DFT results

Sc6Bi2SbS3 (C2/m), +1.6% uniaxial strain along [010] / MACE-MPA-0 (machine-learned potential) / volume 21.8 A^3/atom
PoTeCl2 (C2/m) / rVV10 / volume 30.4 A^3/atom
ordered AlP0.5As0.5 (Pmc2_1) / r2SCAN meta-GGA / longest Al–X distance (X = first-shell neighbor) 2.459 Å
NaMgLaAg (F-43m) / PET-MAD-S 1.6 (machine-learned potential) / incompressibility 34 GPa
Mg2ZnSi (Amm2) / PET-OMat-S (machine-learned potential) / wavenumber of the lowest-lying optical phonon at the Brillouin zone centre (negative if imaginary) 146.4 1/cm
InGaAl4P2Sb4 (Cm) / optB86b-vdW (remark: doubtful: it includes the strain energy of another functional's geometry) / E_f -0.23 eV atom⁻¹
InGaAlAs3 (Cm) / EV93 / electron effective mass 0.08 mₑ
ordered TiGe0.25Si1.75 (P4mm), on the lattice of W4GeSi7 / HSE12s+SOC / computed energy gap 0.00 eV
Ca2GaAl (Cmcm) / r2SCAN meta-GGA / cell parameter a 9.254 Å / cell parameter along the b axis 7.665 Å / cell length c 5.541 Å / ρ_calc 2.989 g cm⁻³ / average nearest-neighbor distance 2.921 Å
Ga5P2As3 (R3m) / GGA-PBEsol / wavenumber of the lowest-lying optical phonon at the Brillouin zone centre (negative if imaginary) 45.87 1/cm / average κL at 300 K 29.33 W/m·K / lattice thermal conductivity perpendicular to the c axis at 300 K 32.33 W/m·K / directionally averaged lattice thermal conductivity at 300 K without isotope scattering 29.97 W/m·K
AgCuTl2Te4 (I-4), on the lattice of AgCuIn2Te4 / r2SCAN meta-GGA / average nearest-neighbor distance 2.653 Å / ⟨dNN⟩ (Tl site, 4-fold coordination) 2.876 Å
CdHg3ZnSe5 (R3m) / PET-OMat-S (machine-learned potential) / elastic constant C44 14.27 GPa / Poisson's ratio (Voigt–Reuss–Hill average) 0.337 / longitudinal wave velocity of the polycrystalline aggregate 3.110 km/s / transverse sound velocity vt of the polycrystalline aggregate 1.542 km/s / Debye temperature from elastic constants 167.3 K
TaGe2 (Fddd) / GGA-PBEsol / density of states within about 0.2 eV of the Fermi energy 0.380 states/eV per atom
NaYSe2 (R-3m) / GGA-PBEsol / wavenumber of the lowest-lying optical phonon at the Brillouin zone centre (negative if imaginary) 123.1 1/cm / average κL at 300 K 4.047 W/m·K / lattice thermal conductivity perpendicular to the c axis at 300 K 5.186 W/m·K / lattice thermal conductivity parallel to c (300 K) 1.768 W/m·K / directionally averaged lattice thermal conductivity at 300 K without isotope scattering 4.120 W/m·K
ordered Ta0.25Nb0.75Pt (Fmm2) / GGA-PBEsol / incompressibility 258 GPa
W2Al (I4/mcm) / r2SCAN meta-GGA / density of states within about 0.4 eV of the Fermi energy 0.587 states/eV per atom